Q: What does HSE06 give for Mg6ZnGa [I4/mmm]?
A: The average DOS within approximately ±0.2 eV of the Fermi level is 0.330 states/eV per atom.

Q: What does r2SCAN give for hexagonal AlTi<sub>4</sub>C<sub>2</sub>S [P-6m2, no. 187]?
A: The average DOS within approximately ±0.2 eV of the Fermi level is 0.266 states/eV per atom.